Calculated properties

Q: What does LAK on r²SCAN geometries give for a Zn atom (neighbours O at 1.91, 1.96, 1.99 and 2.05 Å; nearest metal Ga at 3.03 Å; 5.43 Å from the defect) at an O vacancy (charge +1; the missing O was bonded to 2 In and 1 Zn; nearest metals In at 2.1 Å, Zn at 2.5 Å, In at 2.5 Å, Ga at 3.1 Å and Ga at 3.6 Å) in amorphous InGaZnO4 of low density (4.75 g/cm³) (remark: a learned potential made the glass; this form is never the stable one in HSE06)?
A: The s-orbital spin population in the atom's PAW sphere is 0.003 electrons, the on-site p spin magnetisation within the PAW radius is 0.002 electrons and the local d spin magnetization in the PAW sphere is 0.002 electrons.